Computed values

Q: What does HSE06 give for a neutral Sc-on-Pt antisite (next to 1 Al, 5 Ga and 3 Sc) in Sc2Pt2Ga3Al (Cm) (32-atom cell, from the pure elements) (remark: doubtful: it includes the strain energy of another functional's geometry)?
A: The E_f is 4.06 eV.